DFT results

MoCl4(ads) → MoCl3(ads) + Cl(ads) on Mo(110) at a Cl precoverage of 8.0 nm⁻², 1.12 nm² surface supercell; harmonic transition-state theory on RPBE//rev-vdW-DF2 (remark: the barrier may be far too high, as the path may not begin at the reactant's lowest pose; any barrier to entering the layer is left out; may be too fast, as any rise to the separated fragments isn't counted); log10(s_r) at 300 °C, with s_r the reactive sticking coefficient without blocking by the layer: -31.2